DFT results

Formula & Space group & System & Functional & Calculated minimum direct energy gap [eV] \\
\hline
Zr3TiO8 & Cmmm & (010) surface, 10.2 Å film & HSE06 & 3.488 \\